First-principles data

B4PAsSb2 (Pmm2)
functional: DFT-PBEsol
shear modulus (VRH average): 106.6 GPa
E_VRH: 249.3 GPa
Poisson's ratio (Hill): 0.170
empirical Vickers hardness estimate: 16.09 GPa
longitudinal sound speed in the polycrystalline material: 7.031 km/s

HfTaGa (Ima2)
functional: MACE-MPA-0 (machine-learned potential)
shear modulus (VRH average): 57.94 GPa
E_VRH: 155.1 GPa
Poisson's ratio (Hill): 0.339
longitudinal sound speed in the polycrystalline material: 4.248 km/s
speed of sound (shear waves, polycrystal): 2.099 km/s
θD from the mean sound velocity: 267.4 K

MgSc2SiO6 (R-3)
functional: PET-OMat-S (machine-learned potential)
shear modulus (VRH average): 86.80 GPa
E_VRH: 215.7 GPa
C11: 317.6 GPa
C12: 121.5 GPa
C13: 45.89 GPa
C33: 231.1 GPa

Ca4SrO5 (I4/m)
functional: rigid-ion Morse (force field)
shear modulus (VRH average): 59.28 GPa
E_VRH: 150.3 GPa
C11: 220.3 GPa
C12: 63.51 GPa
C13: 41.36 GPa
C33: 239.1 GPa

ZrRuIrSi2 (I-4m2)
functional: SevenNet-0 (machine-learned potential)
shear modulus (VRH average): 25.82 GPa
E_VRH: 73.99 GPa
C11: 230.0 GPa
C12: 136.3 GPa
C13: 160.1 GPa
C33: 306.2 GPa

CsRbK2Au2Bi2 (Pm)
functional: DFT-PBEsol
shear modulus (VRH average): 5.51 GPa
E_VRH: 14.63 GPa
highest zone-center phonon frequency of the computed cell: 151.4 cm-1
ΔH_mix relative to CsK3Au2Bi2 (Pm) and CsRb3Au2Bi2 (Pm): 5.395 meV atom⁻¹
Poisson's ratio (Hill): 0.328
longitudinal sound speed in the polycrystalline material: 1.876 km/s

Th4N4Br3Cl (I4mm)
functional: PET-MAD-S 1.6 (machine-learned potential)
shear modulus (VRH average): 39.69 GPa
E_VRH: 96.35 GPa
highest zone-center phonon frequency of the computed cell: 666.6 cm-1
ΔH_mix relative to ThNCl (P4/nmm) and ThNBr (P4/nmm): 5.786 meV atom⁻¹
Poisson's ratio (Hill): 0.214
longitudinal sound speed in the polycrystalline material: 3.643 km/s

Co3PdNi8 (C2/m)
functional: PET-OMat-S (machine-learned potential)
shear modulus (VRH average): 91.65 GPa
E_VRH: 236.8 GPa
highest zone-center phonon frequency of the computed cell: 291.0 cm-1
ΔH_mix relative to CoNi2 (I4/mmm) and PdNi2 (I4/mmm): 23.35 meV atom⁻¹
Poisson's ratio (Hill): 0.292
longitudinal sound speed in the polycrystalline material: 5.793 km/s

InGeSb (P63mc)
functional: PET-MAD-S 1.6 (machine-learned potential)
shear modulus (VRH average): 17.67 GPa
E_VRH: 44.57 GPa
C11: 58.37 GPa
C12: 22.36 GPa
C13: 22.77 GPa
C33: 35.66 GPa

GaPSSe3 (P1)
functional: PET-OMAD-S (machine-learned potential)
shear modulus (VRH average): 13.13 GPa
E_VRH: 32.24 GPa
Poisson's ratio (Hill): 0.228
longitudinal sound speed in the polycrystalline material: 2.982 km/s
speed of sound (shear waves, polycrystal): 1.770 km/s
θD from the mean sound velocity: 201.1 K

Na2SiSO6 (R3)
functional: DFT-PBEsol
shear modulus (VRH average): 70.15 GPa
E_VRH: 174.7 GPa
C11: 323.4 GPa
C12: 102.8 GPa
C13: 28.08 GPa

B5N2PAs2 (R3m)
functional: PET-OMAD-S (machine-learned potential)
shear modulus (VRH average): 86.94 GPa
E_VRH: 225.3 GPa
C11: 264.5 GPa
C12: 177.6 GPa
C13: 71.14 GPa
C33: 496.9 GPa

HfTi2Pt9 (P-3m1)
functional: MACE-MPA-0 (machine-learned potential)
shear modulus (VRH average): 107.7 GPa
E_VRH: 282.4 GPa
highest zone-center phonon frequency of the computed cell: 221.4 cm-1
ΔH_mix relative to TiPt3 (Pm-3m) and HfPt3 (Pm-3m): 10.77 meV atom⁻¹
Poisson's ratio (Hill): 0.311
longitudinal sound speed in the polycrystalline material: 4.679 km/s

Li2BaAsP (I4mm)
functional: PET-OMat-S (machine-learned potential)
shear modulus (VRH average): 31.91 GPa
E_VRH: 77.33 GPa
C11: 88.51 GPa
C12: 35.11 GPa
C13: 13.50 GPa
C33: 101.3 GPa

CaZrSb2 (R3m)
functional: MACE-MPA-0 (machine-learned potential)
shear modulus (VRH average): 27.86 GPa
E_VRH: 70.56 GPa
C11: 78.47 GPa
C12: 23.62 GPa
C13: 41.78 GPa
C33: 88.88 GPa

In7P4Sb3 (R3m)
functional: PET-OMAD-S (machine-learned potential)
shear modulus (VRH average): 22.91 GPa
E_VRH: 59.99 GPa
C11: 85.30 GPa
C12: 35.85 GPa
C13: 33.44 GPa
C33: 96.51 GPa

Sc6Sn2N (P-3m1)
functional: MACE-MPA-0 (machine-learned potential)
shear modulus (VRH average): 47.88 GPa
E_VRH: 116.6 GPa
C11: 143.2 GPa
C12: 41.79 GPa
C13: 26.43 GPa
C33: 144.8 GPa

MgCdO2 (R3m)
functional: DFT (LDA)
shear modulus (VRH average): 28.80 GPa
E_VRH: 79.90 GPa
C11: 159.2 GPa
C12: 87.24 GPa
C13: 89.81 GPa

Mo2RhAg (Pmmm)
functional: PET-OMat-S (machine-learned potential)
shear modulus (VRH average): 88.55 GPa
E_VRH: 229.9 GPa
Poisson's ratio (Hill): 0.298
longitudinal sound speed in the polycrystalline material: 5.358 km/s
speed of sound (shear waves, polycrystal): 2.872 km/s
θD from the mean sound velocity: 382.4 K

CaRu2O6 (P-31m)
functional: SevenNet-l3i5 (machine-learned potential)
shear modulus (VRH average): 29.71 GPa
E_VRH: 80.20 GPa
C11: 179.9 GPa
C12: 107.8 GPa
C13: 61.64 GPa
C33: 81.44 GPa

BaTiV2O8 (P-3m1)
functional: DFT-PBEsol
shear modulus (VRH average): 33.63 GPa
E_VRH: 87.90 GPa
C11: 149.2 GPa
C12: 76.11 GPa
C13: 39.42 GPa

Hf2ScN (P63/mmc)
functional: PET-OMat-S (machine-learned potential)
shear modulus (VRH average): 62.29 GPa
E_VRH: 157.7 GPa
C11: 222.3 GPa
C12: 71.74 GPa
C13: 51.40 GPa
C33: 217.2 GPa

BaSr3AsSe2I (Pm)
functional: PET-OMat-S+D3(BJ) (machine-learned potential)
shear modulus (VRH average): 23.14 GPa
E_VRH: 57.40 GPa
highest zone-center phonon frequency of the computed cell: 160.9 cm-1
ΔH_mix relative to Ba4AsSe2I (P2/m) and Sr4AsSe2I (P2/m): 8.965 meV atom⁻¹
Poisson's ratio (Hill): 0.240
longitudinal sound speed in the polycrystalline material: 3.798 km/s

MgZnSi2Sb2P2 (C2)
functional: PET-OMAD-S (machine-learned potential)
shear modulus (VRH average): 28.46 GPa
E_VRH: 73.83 GPa
highest zone-center phonon frequency of the computed cell: 432.3 cm-1
ΔH_mix relative to MgZnSi2P4 (I-4) and MgZnSi2Sb4 (I-4): 48.33 meV atom⁻¹
Poisson's ratio (Hill): 0.297
longitudinal sound speed in the polycrystalline material: 4.981 km/s

BaSe3 (Cmcm)
functional: PET-OMat-S+D3(BJ) (machine-learned potential)
shear modulus (VRH average): 7.51 GPa
E_VRH: 20.19 GPa
total energy with respect to the P-421m structure: 91.36 meV atom⁻¹
Poisson's ratio (Hill): 0.343
longitudinal sound speed in the polycrystalline material: 2.588 km/s
speed of sound (shear waves, polycrystal): 1.264 km/s

Mg3NF3 (Pm-3m)
functional: DFT-r2SCAN
shear modulus (VRH average): 94.63 GPa
E_VRH: 226.0 GPa
C11: 244.2 GPa
C12: 62.64 GPa
C44: 97.27 GPa

HfTi2C3 (P3m1)
functional: MACE-MPA-0 (machine-learned potential)
remark: doubtful
shear modulus (VRH average): 101.2 GPa
E_VRH: 264.4 GPa
Poisson's ratio (Hill): 0.306

SbPO5 (P4/nmm)
functional: SevenNet-0 (machine-learned potential)
shear modulus (VRH average): 80.67 GPa
E_VRH: 204.1 GPa
C11: 316.2 GPa
C12: 74.42 GPa
C13: 52.39 GPa
C33: 312.8 GPa

GaInSSe (R3m)
functional: DFT-PBEsol
shear modulus (VRH average): 23.78 GPa
E_VRH: 61.98 GPa
C11: 89.46 GPa
C12: 40.91 GPa
C13: 34.52 GPa
C33: 76.09 GPa

Si3GeSn2 (I-4m2)
functional: GFN1-xTB (tight binding)
shear modulus (VRH average): 27.39 GPa
E_VRH: 72.76 GPa
C11: 112.0 GPa
C12: 42.17 GPa
C13: 57.90 GPa
C33: 95.79 GPa

Cs3TlCl4 (I4/mmm)
functional: PET-OMat-S+D3(BJ) (machine-learned potential)
shear modulus (VRH average): 6.25 GPa
E_VRH: 16.45 GPa
C11: 34.73 GPa
C12: 4.49 GPa
C13: 5.22 GPa
C33: 34.86 GPa

AgInGeO4 (I-4)
functional: MACE-MPA-0 (machine-learned potential)
shear modulus (VRH average): 16.91 GPa
E_VRH: 46.16 GPa
C11: 80.24 GPa
C12: 47.30 GPa
C13: 49.67 GPa
C33: 63.83 GPa